Computed values

Formula, System, Method, Distortion energy of the surface on adsorption [eV], Adsorbate distortion energy [eV], Interaction energy between the distorted adsorbate and distorted surface [eV], Nonlocal vdW term of the adsorption energy [eV]
FeCp2 adsorbed on α-cristobalite SiO2(101) with 4.9 single silanols per nm², "coverage 0.61 × 10¹⁴ cm⁻², molecular state", r²SCAN+rVV10, 0.20, 0.01, -0.91, -0.37
"Te(iPr)2 adsorbed on hydroxylated α-Al2O3(0001), with 15.3 bridging OH per nm²", "coverage 0.73 per nm², intact", r²SCAN+rVV10, 0.05, 0.02, -0.83, -0.45